First-principles data

## the gas-phase ion-pair formation e⁻ + CaBr → Ca⁺ + Br⁻ + e⁻
CCSD(T)//ωB97X-D3(BJ) results
remark: not checked against measurements
thermochemical threshold E_th(0 K): 6.32 eV

## Al3Sc (space group Pm-3m), slip by 1/2[1-10] on (111), between atomic planes 2.29 Å apart, under 3% compressive strain along the plane's normal, counting the work against that constant stress
PBEsol on r²SCAN geometries results
remark: not checked against measurements
γ_us (normal relaxation only): 1200 mJ/m²
generalized stacking fault energy (GSFE) at the end of the slip path, relaxed only normal to the fault plane: 689 mJ/m²

## the gas-phase dissociation nBuSH → nBu + SH, parent molecule: 1-butanethiol
r²SCAN-D4//ωB97X-D3(BJ) results
remark: not checked against measurements
bond cleavage energy at 0 K: 2.89 eV

## surface step CH3NC(CH3)NCH2* + O* → CH3NC(CH3)NCH* + OH* on the (111) face of nickel
RPBE//rev-vdW-DF2 results
energy barrier measured from the isolated adsorbed reactants: 1.31 eV

## diamond cubic Si, Al-Au pair (Al_Si–Au_Si), net spin moment: 2 μB for charge 0, 1 μB for charge -1
HISS + one-dimensional multiphonon theory with HSE06 coupling results
remark: the spin is unsure; from an extrapolated curve; other routes probably dominate; such values missed their lab check badly, and real capture can be far faster
σ_n(T = 300 K) for direct multiphonon capture of an electron at a defect of charge 0: 2.7e-22 cm²
hole capture cross section by direct multiphonon emission at 300 K for the defect in charge state -1: 7e-22 cm²

## Hf2Si2O5N2 in the amorphous state, reaction Hf-N + NH3 → Hf-NH2 + H-N of one molecule with one Hf-N bond, one 2.06 Å bond chosen for a low-energy saddle point, first shell 3 O + 2 N around the attacked Hf and 4 Hf around the leaving N, whose remaining bonds make angles of 94°, 103° and 136° with that bond
r²SCAN+rVV10 results
remark: not checked against measurements; a learned potential made the glass; the search is unsure in glasses with a metal
E(pre-reaction complex) − E(empty glass) − E(free molecule): -1.48 eV

## bare α-Al2O3(0001) slab, ordered monolayer of C6H6O (R-OH → RO* + H*, R = phenyl, H* on a surface anion), coverage 3.41 molecules nm⁻², 2 per surface cell
rev-vdW-DF2 results
avg. no. of bonds to substrate: 1.5 per molecule
mean d(O_mol–Al_surf): 1.76 Å
C(molecule)–Al(surface) bond length: 2.24 Å

## HF adsorbed on the hydroxylated monoclinic HfO2 (001) surface (7.6 bridging OH/nm²), molecularly adsorbed at 0.95 per nm²
rev-vdW-DF2//r²SCAN+rVV10 results
remark: not checked against measurements; at best metastable, as a reacted form is lower in r2SCAN+rVV10
E_ads (negative for stable adsorption): -0.68 eV

## single interstitial Cu atom in a-GeSe, net charge -1, Fermi energy at midgap, cell average over ground-state sites
DD-PBE0 on r²SCAN geometries results
remark: not checked against measurements; a learned potential made the glass
solution energy referenced to the isolated Cu atom: -3.30 eV

## gaseous Ta(NtBu)(NMe2)3
PBE0-D3(BJ) results
shortest Ta-N distance, centre to ligand: 1.770 Å
d_max(Ta-N), center to ligand: 1.995 Å
q_IAO of the central Ta: 1.39 e
atoms-in-molecules (AIM) charge of the central Ta atom: 2.56 e

## clean (101) facet of anatase-phase TiO2, ordered monolayer of the amine C12H27N (R-NH2 → RNH2*, R = dodecyl), coverage 3.45 molecules nm⁻², 2 per surface cell
r²SCAN+rVV10 on rev-vdW-DF2 geometries results
remark: this kind of calculation missed its lab check; such changes were mostly too negative
work function change upon coating (vacuum level shift, no band bending): -2.29 eV

## polar orthorhombic (Pca21) Hf0.5Zr0.5O2 with Zn on 3.12% of the cation sites and compensating vacancies on 1.56% of the O sites, (001) film, +2% biaxial strain, Zr16Hf15ZnO63 SQS cell, single domain, axis 1 = long axis, axis 3 ∥ P (fluorite reference)
r2SCAN results
remark: not checked against measurements
piezoelectric coefficient e33: -1.93 C m⁻²
piezoelectric coefficient e31: -3.33 C m⁻²
piezoelectric coefficient e32: -2.04 C m⁻²
piezoelectric coefficient e15: -0.60 C m⁻²
piezoelectric coefficient e24: 0.44 C m⁻²